Simulation summary

When Ba6RhP2I3 in C2/m is calculated with r2SCAN+rVV10, the electrons per atom (filled shells, I 5p) is 5.7 and the band centre from the valence band top (filled shells, I 5p) is -3.37 eV.

We ran r2SCAN+rVV10 on Sr4Ge2Bi5 in P2/m and found that its electrons per atom (filled shells, Ge 4s) is 1.6, its band centre from the Fermi level (filled shells, Ge 4s) is -8.30 eV, its electrons per atom (filled shells, Ge 4p) is 3.3, its band centre from the Fermi level (filled shells, Ge 4p) is -2.42 eV, its electrons per atom (filled shells, Bi 6s) is 1.9 and its band centre from the Fermi level (filled shells, Bi 6s) is -10.78 eV.

We ran r2SCAN on Ho3Rh3Ga8 in Immm and found that its electrons per atom (filled shells, Ga 4p) is 2.2 and its band centre from the Fermi level (filled shells, Ga 4p) is -3.36 eV.

When SrNi2BiSb in P21/m is calculated with r2SCAN, the electrons per atom (filled shells, Ni 3d) is 9.0, the band centre from the Fermi level (filled shells, Ni 3d) is -1.59 eV, the electrons per atom (filled shells, Bi 6s) is 1.8, the band centre from the Fermi level (filled shells, Bi 6s) is -11.32 eV, the electrons per atom (filled shells, Bi 6p) is 3.6 and the band centre from the Fermi level (filled shells, Bi 6p) is -3.45 eV.

We ran r2SCAN on Nb2RhSi2 in P4/mbm and found that its electrons per atom (filled shells, Nb 4d) is 4.4, its band centre from the Fermi level (filled shells, Nb 4d) is -2.73 eV, its electrons per atom (filled shells, Rh 4d) is 8.3, its band centre from the Fermi level (filled shells, Rh 4d) is -3.17 eV, its electrons per atom (filled shells, Si 3p) is 2.7 and its band centre from the Fermi level (filled shells, Si 3p) is -4.29 eV.

We ran r2SCAN+rVV10 on BaPd2BiSb in P2_1/m and found that its electrons per atom (filled shells, Ba 5p) is 6.0, its band centre from the Fermi level (filled shells, Ba 5p) is -13.51 eV, its electrons per atom (filled shells, Pd 4d) is 9.4, its band centre from the Fermi level (filled shells, Pd 4d) is -3.04 eV, its electrons per atom (filled shells, Bi 6s) is 1.8 and its band centre from the Fermi level (filled shells, Bi 6s) is -11.02 eV.

When SrRhRuO6 in P312 is calculated with r2SCAN, the electrons per atom (filled shells, Rh 4d) is 6.8, the band centre from the valence band top (filled shells, Rh 4d) is -3.84 eV, the electrons per atom (filled shells, Ru 4d) is 5.5, the band centre from the valence band top (filled shells, Ru 4d) is -4.68 eV, the electrons per atom (filled shells, O 2p) is 4.8 and the band centre from the valence band top (filled shells, O 2p) is -3.58 eV.

We ran r2SCAN on CeFeGe3 in I4mm and found that its electrons per atom (filled shells, Ge 4s) is 1.4, its band centre from the Fermi level (filled shells, Ge 4s) is -8.52 eV, its electrons per atom (filled shells, Ge 4p) is 2.6 and its band centre from the Fermi level (filled shells, Ge 4p) is -3.20 eV.

We ran r2SCAN on Ce3Sb2N2 in C2/m and found that its electrons per atom (filled shells, Ce 5d) is 1.9, its band centre from the valence band top (filled shells, Ce 5d) is -2.78 eV, its electrons per atom (filled shells, Ce 4f) is 1.0, its band centre from the valence band top (filled shells, Ce 4f) is -1.30 eV, its electrons per atom (filled shells, Sb 5s) is 1.5 and its band centre from the valence band top (filled shells, Sb 5s) is -8.68 eV.

When Mg2Pd4AuSb in R-3m is calculated with r2SCAN, the electrons per atom (filled shells, Sb 5p) is 3.7 and the band centre from the Fermi level (filled shells, Sb 5p) is -4.30 eV.

When CoTe2O5 in Pnma is calculated with r2SCAN+U, the electrons per atom (filled shells, Co 3d) is 7.2, the band centre from the valence band top (filled shells, Co 3d) is -2.44 eV, the electrons per atom (filled shells, Te 5s) is 1.4, the band centre from the valence band top (filled shells, Te 5s) is -8.43 eV, the electrons per atom (filled shells, Te 5p) is 1.9 and the band centre from the valence band top (filled shells, Te 5p) is -4.67 eV.

We ran r2SCAN on Sr6N3Br2Cl in P-3m1 and found that its electrons per atom (filled shells, N 2p) is 4.9, its band centre from the valence band top (filled shells, N 2p) is -0.31 eV, its electrons per atom (filled shells, Br 4p) is 5.7, its band centre from the valence band top (filled shells, Br 4p) is -4.16 eV, its electrons per atom (filled shells, Cl 3p) is 5.8 and its band centre from the valence band top (filled shells, Cl 3p) is -4.88 eV.

When Cs2PaPu2Se6 in C2/m is calculated with r2SCAN+rVV10, the electrons per atom (filled shells, Pu 5f) is 5.3, the band centre from the valence band top (filled shells, Pu 5f) is -1.27 eV, the electrons per atom (filled shells, Se 4p) is 4.6 and the band centre from the valence band top (filled shells, Se 4p) is -3.00 eV.

We ran r2SCAN on Ba3Zn4 in Cmcm and found that its electrons per atom (filled shells, Ba 5p) is 6.0, its band centre from the Fermi level (filled shells, Ba 5p) is -14.27 eV, its electrons per atom (filled shells, Zn 3d) is 10 and its band centre from the Fermi level (filled shells, Zn 3d) is -7.29 eV.

When RbBeRhSe3 in Cmcm is calculated with r2SCAN, the electrons per atom (filled shells, Rb 4p) is 6.0, the band centre from the valence band top (filled shells, Rb 4p) is -11.17 eV, the electrons per atom (filled shells, Rh 4d) is 8.0, the band centre from the valence band top (filled shells, Rh 4d) is -2.00 eV, the electrons per atom (filled shells, Se 4p) is 4.5 and the band centre from the valence band top (filled shells, Se 4p) is -2.66 eV.

We ran r2SCAN+rVV10 on C7H5FO2 in P21/c and found that its electrons per atom (filled shells, C 2p) is 2.7, its band centre from the valence band top (filled shells, C 2p) is -4.48 eV, its electrons per atom (filled shells, H 1s) is 0.6, its band centre from the valence band top (filled shells, H 1s) is -5.59 eV, its electrons per atom (filled shells, O 2p) is 4.7 and its band centre from the valence band top (filled shells, O 2p) is -3.83 eV.

We ran r2SCAN on AgRuSbO6 in C2/c and found that its electrons per atom (filled shells, Ag 4d) is 9.4, its band centre from the Fermi level (filled shells, Ag 4d) is -2.80 eV, its electrons per atom (filled shells, Ru 4d) is 5.5, its band centre from the Fermi level (filled shells, Ru 4d) is -4.35 eV, its electrons per atom (filled shells, Sb 5s) is 0.7 and its band centre from the Fermi level (filled shells, Sb 5s) is -8.43 eV.

When Fe2Co2Ni2GaAl in P-4m2 is calculated with r2SCAN, the electrons per atom (filled shells, Fe 3d) is 6.6, the band centre from the Fermi level (filled shells, Fe 3d) is -3.82 eV, the electrons per atom (filled shells, Co 3d) is 7.8, the band centre from the Fermi level (filled shells, Co 3d) is -2.92 eV, the electrons per atom (filled shells, Ni 3d) is 8.8 and the band centre from the Fermi level (filled shells, Ni 3d) is -2.83 eV.

We ran r2SCAN on Mo5CoRh6 in Immm and found that its electrons per atom (filled shells, Mo 4d) is 5.1, its band centre from the Fermi level (filled shells, Mo 4d) is -2.94 eV, its electrons per atom (filled shells, Co 3d) is 7.6, its band centre from the Fermi level (filled shells, Co 3d) is -2.64 eV, its electrons per atom (filled shells, Rh 4d) is 8.2 and its band centre from the Fermi level (filled shells, Rh 4d) is -3.25 eV.

We ran r2SCAN on Y2ScNi2 in C2/m and found that its electrons per atom (filled shells, Y 4d) is 2.2, its band centre from the Fermi level (filled shells, Y 4d) is -1.76 eV, its electrons per atom (filled shells, Sc 3d) is 1.8, its band centre from the Fermi level (filled shells, Sc 3d) is -1.66 eV, its electrons per atom (filled shells, Ni 3d) is 8.9 and its band centre from the Fermi level (filled shells, Ni 3d) is -2.00 eV.

We ran r2SCAN on Pt8Zn2Ge in C2/m and found that its electrons per atom (filled shells, Ge 4p) is 2.7 and its band centre from the Fermi level (filled shells, Ge 4p) is -5.16 eV.

When Sc3Zr5N8 in R-3m is calculated with r2SCAN, the electrons per atom (filled shells, Sc 3d) is 1.5, the band centre from the Fermi level (filled shells, Sc 3d) is -4.06 eV, the electrons per atom (filled shells, Zr 4d) is 2.4, the band centre from the Fermi level (filled shells, Zr 4d) is -4.34 eV, the electrons per atom (filled shells, N 2p) is 4.2 and the band centre from the Fermi level (filled shells, N 2p) is -4.87 eV.

We ran r2SCAN+rVV10 on KAc2PaSe6 in R3 and found that its electrons per atom (filled shells, Pa 5f) is 1.7, its band centre from the valence band top (filled shells, Pa 5f) is -0.71 eV, its electrons per atom (filled shells, Se 4p) is 4.5 and its band centre from the valence band top (filled shells, Se 4p) is -1.24 eV.

We ran r2SCAN+rVV10 on CH7N7O4 in Pc and found that its electrons per atom (filled shells, N 2p) is 3.2 and its band centre from the valence band top (filled shells, N 2p) is -5.31 eV.